hexagonal TaCr2 (P63/mmc) by HSE => electronic DOS in a window of about ±0.4 eV centered on the Fermi energy 0.542 states/eV per atom
tetragonal CrTaF6 (I4/mmm) by mTASK => magnetic moment 0.62 μ_B/atom